| compound | space group | method | remark | ΔH$_{f}$ [eV atom⁻¹] | lab value |
|---|---|---|---|---|---|
| InGa3P3As | R3m | PBEsol | - | -0.30 | - |
| Ba$_{2}$SiO$_{4}$ | Fddd, no. 70 | MS0 | - | -3.12 | Ba2SiO4 (Pnma): formation enthalpy = -549.03 kcal/mol, or -3.4012 eV/atom (298 K) |
| TiNb$_{2}$Mo | F$\bar{4}$3m, no. 216 | RPA@r²SCAN | - | 0.01 | - |
| ordered In$_{0.625}$Ga$_{0.375}$P | R3m, no. 160 | BEEF-vdW | doubtful: it includes the strain energy of another functional's geometry | -0.26 | - |
| K$_{2}$Pd$_{2}$PtTe$_{4}$ | C2/m, no. 12 | r²SCAN+rVV10+SOC | - | -0.64 | - |
| MgHfIrAl | F-43m | LDA | - | -0.68 | - |
| TaAlW$_{6}$ | P4/mmm, no. 123 | WC | doubtful: it includes the strain energy of another functional's geometry | 0.05 | - |
| ordered Mg$_{0.25}$Zn$_{0.5}$Cd$_{0.25}$Te$_{0.5}$Se$_{0.5}$ | Pm, no. 6 | PBEsol+D3(BJ) | - | -0.54 | - |